HSE12s gives a gallium atom occupying a silicon lattice site (GaSi) in silicon diphosphate (P2_1/c) (1 in every 4 substituted) a calculated widest gap near the Fermi level of 7.334 eV, a calculated gap between filled and empty levels of 0.000 eV, a net spin moment of the cell of 1 μB and a largest spin moment on one atom of 0.113 μB.

HSE06 gives the CdCl6InRb(11-20) surface (P312) (t_film = 13.3 Å) an electron affinity of 3.66 eV.

r2SCAN predicts that CGaV2 (R-3m) has a volume of 11.9 Å³/atom.

r2SCAN+SOC predicts that a gold atom occupying a copper lattice site (AuCu) in Cu2SnTe3 (Cm) (1 in every 10 substituted) (remark: doubtful: it includes the strain energy of another functional's geometry) has a substitution energy of 0.29 eV.

MACE-MPA-0 (machine-learned potential) gives the neutral cobalt vacancy (VCo) (site 3 of 3) in Co9Hf2Zr (C2/m) (36-atom supercell, elemental reference states) a formation energy of 1.87 eV.

PBEsol predicts that orthorhombic lanthanum yttriate (Pnma) has a formation energy of -3.54 eV/atom.

PBEsol+DMFT predicts that layered LiO2Rh has a largest lasting moment of a d shell in the paramagnet of 0.042 μB and a largest instantaneous moment of a d shell of 0.985 μB.

HSE12s+SOC gives the CdSe3Zn2(10-10) surface (P31m) (t_film = 6.1 Å) a calculated smallest direct gap of 2.836 eV.

PBEsol gives AlB3Ga2N6 (P31m) a bulk modulus of 248 GPa.

r2SCAN gives a chlorine atom occupying an oxygen lattice site (Cl_O) in spinel Mg2O4V (Cl doping level: 6.25%) (remark: doubtful: the cells may differ in a second way, such as a distortion that only some of them made, so their differences needn't come from the stated change) a density of states within about 0.4 eV of the Fermi level of 0.223 states/eV per atom.

r2SCAN+D3(BJ) predicts that a two-dimensional crystal of Br6Ga2Ra (R3) (1 ML) has an electron effective mass of 1.13 m_e.

HISS predicts that the (100) surface of AgHg2AlS4 (I-42m) (8.6 Å film) has an electron affinity of 4.40 eV.

r2SCAN predicts that the neutral calcium vacancy (VCa) in AsCa2I (R-3m) (supercell of 28 atoms) has a net spin moment of the cell of 2 μB and a largest spin moment on one atom of 0.377 μB.

r2SCAN+D3(BJ) predicts that a two-dimensional crystal of Hf2Se5SnTe (Cm) (2-layer slab) (remark: doubtful: the smearing may have much effect on the result) has an electron affinity of 5.57 eV.

r2SCAN gives the La5RuTe4(001) surface (I4/m) (t_film = 6.4 Å) a mean distance to the nearest neighbour of 2.965 Å, a distance between the film's outermost nuclei of 3.647 Å and a shortest distance between two atoms of 2.763 Å.

HSE06 gives the AgK2S4V(010) surface (Fddd) (t_film = 16.1 Å) a mean distance to the nearest neighbour of 2.446 Å, a distance between the film's outermost nuclei of 15.39 Å and a shortest distance between two atoms of 2.130 Å.

PBEsol predicts that an indium atom occupying a zinc lattice site (InZn) in MnNi3Zn2 (P4/mmm) (1 in every 8 substituted) has a substitution energy of 0.44 eV.

r2SCAN+SOC gives the (100) surface of Sc2HfGe2 (P4/mbm) (10.7 Å film) (remark: doubtful: it includes the strain energy of another functional's geometry) a surface energy of 1.93 J/m2.

HSE06 gives the GaLaRh(100) surface (P4/nmm) (t_film = 10.7 Å) (remark: doubtful: it includes the strain energy of another functional's geometry) a surface energy of 1.06 J/m2.

PBEsol predicts that GeNiRh (F-43m) has a bulk modulus of 189 GPa.

r2SCAN gives As3Ga2In5P4 (Cm) a lattice constant a of 18.07 Å, a lattice constant b of 4.140 Å and a lattice constant c of 10.16 Å.

PBEsol predicts that a germanium atom occupying an indium lattice site (GeIn) in AsInS (P2_1/m) (1 in every 8 substituted) has a calculated gap between filled and empty levels of 0.000 eV.

r2SCAN+rVV10 predicts that the neutral gallium vacancy (VGa) (next to 5 Ga, 2 La and 5 Zn) in Ga7LaZn5 (C2) (26-atom supercell, elemental reference states) (remark: doubtful) has a formation energy of -0.13 eV.

r2SCAN predicts that Sc2Pt7RhIn6 (Pm) has a calculated band gap of 0.00 eV.